transition-state theory on HSE06-D3(BJ)//r²SCAN+rVV10 run on a-HfO2 (F coverage: 6.7 nm⁻²), reaction MoO2Cl2 → MoO2Cl* + Cl* at a full inhibitor layer of butanethiol (bound by BuSH + F* → C4H9S* + HF; 4.2 per nm²), 10 Pa gas pressure, 1.19 nm² cell (remark: not checked against measurements; from a constrained structure, not a true saddle; one patch of a glass that a learned potential made; other bonds change too; the product can fall back, so it assumes a further step that takes 1 s; the slab has a lower form; with estimated vibrations) finished: log10 of the net rate per site in s⁻¹, ignoring competing reactions (250 °C) = -10.7, log10 of the net rate per site in s⁻¹, ignoring competing reactions (400 °C) = -11.3, log10 of the net rate per site in s⁻¹, ignoring competing reactions (550 °C) = -11.6